| Compound | System | Method | Remark | Result |
|---|---|---|---|---|
| amorphous In-Ga-Zn oxide (In:Ga:Zn = 1:2:1) | In atom (bonded to 6 O; 2.78 Å from the defect) at interstitial H (charge -1; as H on metal; nearest metals Ga at 1.6 Å, Zn at 2.1 Å, In at 2.8 Å, Zn at 3.0 Å and Zn at 3.2 Å) | r²SCAN | such values missed their lab check, which had only other elements; a learned potential made the glass; usually not the lowest form at this charge; the sign means little, as η is near 1 | ¹¹⁵In C_Q -105 MHz; asymmetry parameter of the nuclear quadrupole interaction 0.95 |
| amorphous In-Zn oxide (In:Zn = 5:1) | In atom (bonded to 5 O and 1 H; to 6 O without the defect; 2.40 Å from the defect) at interstitial H (charge -1; as H on metal; nearest metals In at 1.8 Å, In at 2.3 Å, In at 2.4 Å, In at 3.6 Å and In at 3.7 Å) | HSE06 on r2SCAN geometries | such values missed their lab check, which had only other elements; a learned potential made the glass; usually not the lowest form at this charge; includes a lasting rearrangement of the glass | ¹¹⁵In C_Q -329 MHz |
| amorphous InGaZnO4 of low density (5.24 g/cm³) | In atom (bonded to 4 O; to 5 O without the defect; 3.30 Å from the defect) at interstitial H (charge -1; as a hydroxyl; nearest metals Zn at 2.5 Å, Zn at 2.6 Å, In at 2.8 Å, Ga at 2.9 Å and Zn at 3.1 Å) | HSE06 on r2SCAN geometries | such values missed their lab check, which had only other elements; a learned potential made the glass; the structure isn't a minimum in HSE06; metals trap two of the electrons, and in HSE06 such forms are almost never as stable as charge +1 | ¹¹⁵In C_Q 220 MHz |
| amorphous 2:3:1 indium-gallium-zinc oxide | In atom (with a share of the trapped electrons; neighbours O at 2.12, 2.19, 2.24 and 2.45 Å; nearest metal Zn at 2.67 Å; 4.18 Å from the defect) at interstitial H (charge -1; as a hydroxyl; nearest metals Ga at 2.3 Å, In at 2.8 Å, In at 2.8 Å, In at 2.9 Å and Ga at 2.9 Å) | LAK on r2SCAN geometries | such values missed their lab check, which had only other elements; a learned potential made the glass; metals trap two of the electrons, and in HSE06 such forms are almost never as stable as charge +1; includes a lasting rearrangement of the glass; the sign means little, as η is near 1 | ¹¹⁵In C_Q -271 MHz; asymmetry parameter of the nuclear quadrupole interaction 1 |
| amorphous 1:3:6 indium-gallium-zinc oxide | In atom (bonded to 5 O; 3.42 Å from the defect) at interstitial H (charge -1; as H on metal; nearest metals Zn at 1.7 Å, Zn at 1.7 Å, Zn at 3.1 Å, Zn at 3.1 Å and Zn at 3.3 Å) | HSE06 on r2SCAN geometries | such values missed their lab check, which had only other elements; a learned potential made the glass; usually not the lowest form at this charge; the sign means little, as η is near 1 | ¹¹⁵In C_Q -194 MHz |
| amorphous In-Zn-O with In:Zn = 2:1 | In atom (bonded to 5 O; to 6 O without the defect; 3.92 Å from the defect) at an O vacancy holding one H (charge +1; as H on metal; the missing O was bonded to 3 In and 1 Zn; nearest metals In at 1.9 Å, In at 2.3 Å, In at 2.3 Å, Zn at 2.7 Å and In at 3.3 Å) | HSE06 on r2SCAN geometries | such values missed their lab check, which had only other elements; a learned potential made the glass | ¹¹⁵In C_Q -298 MHz |
| amorphous In-Zn oxide (In:Zn = 1:2) | In atom (bonded to 6 O at 2.12 to 2.26 Å), defect-free, quenched sample 4 | r2SCAN with semicore states | such values missed their lab check, which had only other elements; a learned potential made the glass | ¹¹⁵In C_Q -187 MHz |
| amorphous In-Ga-O with In:Ga = 3:1 | In atom (bonded to 5 O and 1 H; to 6 O without the defect; 2.30 Å from the defect) at interstitial H (charge -1; as H on metal; nearest metals In at 1.8 Å, In at 2.1 Å, In at 2.3 Å, In at 2.8 Å and In at 3.5 Å) | HSE06 on r2SCAN geometries | such values missed their lab check, which had only other elements; a learned potential made the glass; usually not the lowest form at this charge | ¹¹⁵In C_Q 173 MHz |
| amorphous 3:2:1 indium-gallium-zinc oxide | In atom (bonded to 5 O; 3.04 Å from the defect) at interstitial H (charge +1; as a hydroxyl; nearest metals Zn at 2.3 Å, Ga at 2.4 Å, In at 2.6 Å, Ga at 3.0 Å and In at 3.0 Å) | HSE06 on r2SCAN geometries | such values missed their lab check, which had only other elements; a learned potential made the glass | ¹¹⁵In C_Q -277 MHz |
| amorphous In-Ga-O with In:Ga = 2:1 | In atom (bonded to 4 O at 2.04 to 2.08 Å), defect-free, quenched sample 7 | LAK on r2SCAN geometries | such values missed their lab check, which had only other elements; a learned potential made the glass | ¹¹⁵In C_Q -149 MHz |
| amorphous In-Ga-Zn oxide (In:Ga:Zn = 2:1:3) | In atom (bonded to 5 O and 1 H; to 5 O without the defect; 2.20 Å from the defect) at an O vacancy with one H 3.6 Å away (charge -1; as H on metal; the missing O was bonded to 1 In, 2 Ga and 1 Zn; the metals nearest to the vacant site are Ga at 1.3 Å, In at 1.7 Å, Zn at 2.7 Å, Ga at 3.1 Å and Zn at 3.3 Å) | HSE06 on r2SCAN geometries | such values missed their lab check, which had only other elements; a learned potential made the glass; metals trap two of the electrons, and in HSE06 such forms are almost never as stable as charge +1 | ¹¹⁵In C_Q 175 MHz |
| amorphous In-Ga-O with In:Ga = 1:1 | In atom (with a share of the trapped electrons; neighbours O at 2.14, 2.18, 2.20 and 2.51 Å; nearest metal Ga at 2.67 Å; 1.65 Å from the defect) at an O vacancy (charge 0; the missing O was bonded to 1 In and 2 Ga; nearest metals Ga at 1.5 Å, In at 1.6 Å, Ga at 2.6 Å, Ga at 3.3 Å and In at 3.4 Å) | HSE06 on r2SCAN geometries | such values missed their lab check, which had only other elements; a learned potential made the glass | ¹¹⁵In C_Q -297 MHz; asymmetry parameter of the nuclear quadrupole interaction 0.85 |
| amorphous 3:1:1 indium-gallium-zinc oxide | In atom (bonded to 5 O at 2.08 to 2.22 Å), defect-free, quenched sample 5 | LAK on r2SCAN geometries | such values missed their lab check, which had only other elements; a learned potential made the glass | ¹¹⁵In C_Q 360 MHz |
| amorphous In-Ga-Zn oxide (In:Ga:Zn = 5:1:6) | In atom (bonded to 6 O at 2.15 to 2.39 Å), defect-free, quenched sample 5 | LAK on r2SCAN geometries | such values missed their lab check, which had only other elements; a learned potential made the glass | ¹¹⁵In C_Q 226 MHz |
| amorphous In-Zn-O with In:Zn = 1:3 | In atom (bonded to 6 O; to 4 O without the defect; 2.60 Å from the defect) at interstitial H (charge +1; as a hydroxyl; nearest metals Zn at 2.4 Å, Zn at 2.5 Å, In at 2.6 Å, In at 2.9 Å and Zn at 2.9 Å) | LAK on r2SCAN geometries | such values missed their lab check, which had only other elements; a learned potential made the glass; includes a lasting rearrangement of the glass | ¹¹⁵In C_Q -218 MHz |
| amorphous 2:1:2 indium-gallium-zinc oxide | In atom (bonded to 5 O; 3.66 Å from the defect) at interstitial H (charge +1; as a hydroxyl; nearest metals Ga at 2.4 Å, Zn at 2.4 Å, Ga at 2.9 Å, Zn at 3.0 Å and In at 3.3 Å) | HSE06 on r2SCAN geometries | such values missed their lab check, which had only other elements; a learned potential made the glass | ¹¹⁵In C_Q 131 MHz |
| amorphous In-Ga-O with In:Ga = 1:2 | In atom (bonded to 6 O; to 5 O without the defect; 3.37 Å from the defect) at an O vacancy (charge +2; the missing O was bonded to 3 Ga; nearest metals Ga at 2.1 Å, Ga at 2.4 Å, Ga at 2.5 Å, In at 3.2 Å and Ga at 3.3 Å) | r²SCAN | such values missed their lab check, which had only other elements; a learned potential made the glass | ¹¹⁵In C_Q -114 MHz; asymmetry parameter of the nuclear quadrupole interaction 0.88 |
| amorphous In-Ga-O with In:Ga = 1:5 | In atom (bonded to 4 O; to 5 O without the defect; 2.97 Å from the defect) at interstitial H (charge +1; as a hydroxyl; nearest metals Ga at 2.4 Å, Ga at 2.5 Å, Ga at 2.9 Å, In at 3.0 Å and Ga at 3.1 Å) | LAK on r2SCAN geometries | such values missed their lab check, which had only other elements; a learned potential made the glass; includes a lasting rearrangement of the glass | ¹¹⁵In C_Q 346 MHz |
| amorphous 5:1:3 indium-gallium-zinc oxide | In atom (bonded to 6 O; 3.32 Å from the defect) at interstitial H (charge -1; as H on metal; nearest metals Zn at 1.7 Å, In at 1.9 Å, Zn at 2.6 Å, In at 3.2 Å and In at 3.3 Å) | LAK on r2SCAN geometries | such values missed their lab check, which had only other elements; a learned potential made the glass; usually not the lowest form at this charge; includes a lasting rearrangement of the glass | ¹¹⁵In C_Q -144 MHz |
| amorphous In-Zn oxide (In:Zn = 1:1) | In atom (bonded to 6 O at 2.04 to 2.48 Å), defect-free, quenched sample 7 | LAK on r2SCAN geometries | such values missed their lab check, which had only other elements; a learned potential made the glass | ¹¹⁵In C_Q -396 MHz |
| amorphous In-Ga-Zn oxide (In:Ga:Zn = 1:4:1) | In atom (bonded to 5 O at 2.06 to 2.20 Å), defect-free, quenched sample 3 | LAK on r2SCAN geometries | such values missed their lab check, which had only other elements; a learned potential made the glass | ¹¹⁵In C_Q 289 MHz |
| amorphous form of In2O3 | In atom (bonded to 6 O; 3.48 Å from the defect) at an O vacancy holding two H (charge 0; as two H on metals; the missing O was bonded to 4 In; nearest metals In at 2.1 Å, In at 2.2 Å, In at 2.4 Å, In at 2.9 Å and In at 3.9 Å) | HSE06 on r2SCAN geometries | such values missed their lab check, which had only other elements; a learned potential made the glass | ¹¹⁵In C_Q 135 MHz |
| amorphous In-Ga-Zn oxide (In:Ga:Zn = 4:1:1) | In atom (neighbours O at 2.07, 2.13, 2.17, 2.18, 2.33 and 2.45 Å; nearest metal Ga at 3.00 Å; 3.94 Å from the defect) at interstitial H (charge +1; as a hydroxyl; nearest metals Ga at 2.3 Å, Ga at 2.6 Å, In at 2.7 Å, Zn at 3.2 Å and In at 3.2 Å) | r²SCAN | such values missed their lab check, which had only other elements; a learned potential made the glass; the sign means little, as η is near 1 | ¹¹⁵In C_Q 237 MHz; asymmetry parameter of the nuclear quadrupole interaction 0.99 |
| amorphous In-Ga-Zn oxide (In:Ga:Zn = 3:1:2) | In atom (with a share of the trapped electrons; neighbours O at 2.14, 2.14, 2.23, 2.56 and 2.62 Å; nearest metal In at 3.05 Å; 1.74 Å from the defect) at an O vacancy with one H 2.0 Å away (charge -1; as H on metal; the missing O was bonded to 3 In; the metals nearest to the vacant site are In at 1.7 Å, In at 1.7 Å, In at 2.2 Å, Ga at 3.6 Å and Ga at 3.6 Å) | LAK on r2SCAN geometries | such values missed their lab check, which had only other elements; a learned potential made the glass; metals trap two of the electrons, and in HSE06 such forms are almost never as stable as charge +1; the sign means little, as η is near 1 | ¹¹⁵In C_Q -221 MHz; asymmetry parameter of the nuclear quadrupole interaction 0.88 |